{"formula": "ScAsS", "sg": "P4/nmm", "xc": "DFT-r2SCAN", "density [g/cm³]": 4.62, "energy above competing phases [meV/atom]": 59, "cohesive energy [eV/atom]": 4.80, "states at Fermi level [per eV per atom]": 0.08}
{"formula": "La2GeS", "sg": "R-3m", "xc": "DFT-r2SCAN", "formation energy [eV/atom]": -1.7}
{"formula": "Zr10Ir3Bi3O2", "sg": "P-62m", "xc": "DFT-PBEsol", "magnetic moment [μB/atom]": 0.0}
{"formula": "BiTiRuO6", "sg": "P312", "xc": "DFT-r2SCAN", "volume [Å³/atom]": 13}
{"formula": "B5As4P", "sg": "R3m", "xc": "HSE06+D3", "calculated band gap [eV]": 1.8}
{"formula": "TaMo5Te8", "sg": "P3_1", "xc": "DFT-r2SCAN", "magnetic moment [μB/atom]": 0.0}
{"formula": "Ta5Ni21Pt5Te10", "sg": "I-4", "xc": "DFT-r2SCAN", "magnetic moment [μB/atom]": 0.0}
{"formula": "PdPt4SiSb", "sg": "P4/mmm", "xc": "DFT-r2SCAN", "bulk modulus [GPa]": 204}
{"formula": "Mg3NiO4", "sg": "Pm-3m", "xc": "r²SCAN+U+rVV10", "electrons' least distance to the next band, among the states near their edge [eV]": 0.64, "electron mass in the lightest direction [mₑ]": 1.60, "electron mass in the heaviest direction [mₑ]": 1.60, "distance from the electrons' edge to the other spin's [eV]": 0.00, "electrons' distance to the next band at their edge [eV]": 0.85, "holes' least distance to the next band, among the states near their edge [eV]": 0.00}
{"formula": "V3N2", "sg": "R-3c", "case": "interstitial H atom", "xc": "DFT-r2SCAN", "binding energy of one added H atom [eV]": -0.11, "volume that one added H atom takes up [Å³]": 0.8, "change of the cell's net moment with one H atom added [μB]": 0.00}
{"formula": "MoS4", "sg": "I4/mcm", "xc": "r²SCAN+rVV10", "largest atomic moment [μB]": 1.17, "magnetisation [T]": 0.00, "lead of parallel spins over the best other order [meV per magnetic atom]": -155}
{"formula": "(101)-oriented NaAgSnTe2 surface", "sg": "Pnma", "xc": "r²SCAN+rVV10", "surface energy [J/m2]": 0.3}
{"formula": "ThZnAsN", "sg": "P4/nmm", "xc": "DFT-r2SCAN", "volume [Å³/atom]": 19}
{"formula": "Mn4Ni7Sn6", "sg": "Im-3m", "xc": "DFT-r2SCAN", "magnetic moment [μB/atom]": 1.1}
{"formula": "Ba4Sc2Hf2O11", "sg": "C2", "xc": "DFT-r2SCAN", "magnetic moment [μB/atom]": 0.0}
{"formula": "NaSr2Ru2Si2", "sg": "I4/mmm", "xc": "DFT-r2SCAN", "formation energy [eV/atom]": -0.6}
{"formula": "KBaMg3As3", "sg": "P4/nmm", "xc": "r²SCAN+rVV10", "mean surface energy of the equilibrium shape [J/m²]": 0.46, "share of the equilibrium shape on its main form of face [%]": 54, "flatness of the equilibrium shape": 3.31, "elongation of the equilibrium shape": 1, "sphericity of the equilibrium shape": 0.74, "formation energy of a 5 nm particle [eV per atom]": -0.894}
{"formula": "HfRuIrIn", "sg": "F-43m", "xc": "DFT-r2SCAN", "volume [Å³/atom]": 17}
{"formula": "ScH2I", "sg": "P2_1/c", "xc": "DFT-r2SCAN", "magnetic moment [μB/atom]": 0.0}
{"formula": "PbHf7Zr8O32", "sg": "I-42m", "xc": "DFT-r2SCAN", "formation energy [eV/atom]": -3.6}
{"formula": "SnHPO3", "sg": "Cc", "xc": "DFT-HSE06", "calculated least direct gap [eV]": 4.86, "calculated band gap with spin-orbit coupling [eV]": 4.57}
{"formula": "Y3N2F3", "sg": "R-3m", "xc": "DFT-HSE06", "calculated band gap [eV]": 3.1}
{"formula": "CdZnSn2O6", "sg": "R3", "xc": "DFT-r2SCAN", "formation energy [eV/atom]": -1.7}
{"formula": "Sb4Si3O12", "sg": "I-43d", "xc": "DFT-HSE06", "calculated least direct gap [eV]": 5.42, "calculated band gap with spin-orbit coupling [eV]": 5.32}
{"formula": "K3Cu3Mo2S7", "sg": "P2_1", "xc": "DFT-r2SCAN", "density [g/cm³]": 3.11, "energy above competing phases [meV/atom]": 30, "cohesive energy [eV/atom]": 3.97}
{"formula": "ilmenite-type magnesium titanate", "case": "interstitial Au atom", "xc": "the study of a defect (r²SCAN, against HSE06's band edges)", "defect's formation energy in mid-gap, under the growth that favours it [eV]": 5.85, "mid-gap cost of interstitial Au from its element [eV]": 5.85}
{"formula": "InAlSe3", "sg": "Cc", "xc": "derived from HSE06, and from the study of doping limits (r²SCAN, against HSE06's band edges)", "span between the two doping limits [eV]": 2.04}
{"formula": "Tl2HfO3", "sg": "Cmcm", "xc": "DFT-HSE06", "calculated band gap [eV]": 2.9}
{"formula": "samarium borate", "sg": "C2/c", "xc": "DFT-HSE06", "remark": "4f levels left out", "calculated band gap [eV]": 6.5}
{"formula": "Sr8Ca8Y7BeRu8O48", "sg": "P1", "xc": "DFT-r2SCAN", "volume [Å³/atom]": 13}
{"formula": "Ir2AgP2Cl", "sg": "I4/mmm", "xc": "DFT-PBEsol", "density [g/cm³]": 8.65, "energy above competing phases [meV/atom]": 112, "states at Fermi level [per eV per atom]": 0.31}
{"formula": "karrooite (magnesium dititanate)", "sg": "Cmcm", "xc": "DFT-PBEsol", "shear modulus [GPa]": 74, "Young's modulus [GPa]": 195, "observed": "Young's modulus 250 GPa (298 K)"}